Calculated properties

transition-state theory on rev-vdW-DF2//r²SCAN+rVV10 predicts that bis(ethylcyclopentadienyl)ruthenium adsorbed on a full inhibitor layer of diethyl sulfide (bound by Et2S → C2H5S* + C2H5*; 2.2 per nm²) on TiN (100), bare (1.78 nm² periodic slab model) (remark: not checked against measurements; with estimated vibrations) has an Arrhenius activation energy of molecular desorption at 250 °C of 0.68 eV, a common logarithm of k$_{des}$ in s⁻¹ for the molecularly adsorbed species leaving intact at 150 °C of 10.1, a common logarithm of k$_{des}$ in s⁻¹ for the molecularly adsorbed species leaving intact at 250 °C of 11.7 and a common logarithm of k$_{des}$ in s⁻¹ for the molecularly adsorbed species leaving intact at 350 °C of 12.7.
transition-state theory on ωB97M-V//r²SCAN+rVV10 predicts that the reaction O-H* + Hf(NMe2)4 → O-Hf(NMe2)3* + HNMe2 (Hf(NMe2)4 = tetrakis(dimethylamido)hafnium) at a full inhibitor layer of HCOOH (bound by HCOOH + OH* → CHO2* + H2O; 6.7 per nm²), less one molecule per cell, on amorphous HfO2 with 6.7 OH per nm² (1.19 nm² cell, gas at 10 Pa) (remark: not checked against measurements; a lower path may exist; an unconfirmed saddle; one patch of a glass that a learned potential made; other bonds change too; the inhibitors move aside, over an unknown barrier; with estimated vibrations) has an Arrhenius activation energy of the reaction from the adsorbed state at 250 °C of 0.17 eV, a log10(k/s⁻¹) from the adsorbed state at 250 °C of 11.5, a log k$_b$ (base 10, backward reaction, s⁻¹) at 250 °C of 9.3 and a base-10 logarithm of the reactive sticking coefficient, 250 °C of -0.4.
rev-vdW-DF2//r²SCAN+rVV10 gives the reaction O-H* + MoCl5 → O-MoCl4* + HCl at a full inhibitor layer of (dimethylamino)dimethyl(octyl)silane (bound by SiMe2(nOct)(NMe2) + H* → SiC10H23* + C2H7N; 2.8 per nm²) on OH-terminated amorphous SiO$_2$ (4.1 OH nm⁻²) (1.45 nm² periodic slab model) (remark: not checked against measurements; one patch of a glass that a learned potential made; the slab has a lower form) a reaction energy with the products still adsorbed, referenced to the separated reactants of 2.61 eV.
transition-state theory on optB88-vdW//r²SCAN+rVV10 predicts that the reaction [C4H9S]* + HfCl4 → Cl* + [C4H9S]HfCl3 at a full inhibitor layer of butanethiol (bound by BuSH → C4H9S* + ½ H2; 5.7 per nm²), less one molecule per cell, on bare Ru(0001) (1.57 nm² cell, gas at 10 Pa) (remark: not checked against measurements; from a constrained structure, not a true saddle; the top may be a constrained point on the way into the layer; with estimated vibrations) has a log10(k/s⁻¹) from the adsorbed state at 250 °C of 0.5.
r²SCAN+rVV10 gives the reaction MoO2Cl2 → MoO2Cl2* (between the inhibitors) at a full inhibitor layer of ethanol (bound by EtOH → C2H5O* + ½ H2; 6.7 per nm²), less one molecule per cell, on bare W(110) (1.48 nm² cell) (remark: not checked against measurements; the inhibitors move aside, over an unknown barrier; the reference layer relaxed to a lower form; the top may be a constrained point on the way into the layer) a transition-state energy relative to the separated reactants of -0.64 eV.
transition-state theory on r²SCAN+rVV10 gives the reaction RuO4 → RuO3* + O* at a full inhibitor layer of octylphosphonic acid (bound by OctPO3H2 → PC8H18O3* + ½ H2; 5.4 per nm²) on bare Cu(111) surface (10 Pa gas pressure, 1.48 nm² cell) (remark: not checked against measurements; a higher saddle may lie on the way; the inhibitors move aside, over an unknown barrier; with estimated vibrations) a log10(A / s⁻¹) for the reaction from the adsorbed state at 250 °C of 11.6 and a log10(k/s⁻¹) from the adsorbed state at 250 °C of 0.1.
transition-state theory on ωB97M-V//r²SCAN+rVV10 gives the reaction Ru(EtCp)* + H2 → RuH(EtCp)* + H* (with that H on an atom that held the fragment) on amorphous Si3N4 with 4.3 NH2 and 4.3 NH per nm², carrying the product of N-H* + Ru(EtCp)(NC4H4) → N-Ru(EtCp)* + pyrrole (10 Pa gas pressure, 1.16 nm² cell) (remark: not checked against measurements; a higher saddle may lie on the way; a lower path may exist; its edge-sharing tetrahedra may be unusually reactive; one patch of a glass that a learned potential made; the precursor's own reaction is doubtful; the slab has a lower form) an Arrhenius activation energy of the reaction from the adsorbed state at 250 °C of 0.89 eV, a log10(k/s⁻¹) from the adsorbed state at 250 °C of 1.9, a log k$_b$ (base 10, backward reaction, s⁻¹) at 250 °C of 3.2 and a log10 of the forward rate per site in s⁻¹ at 250 °C, ignoring the reverse reaction of -5.6.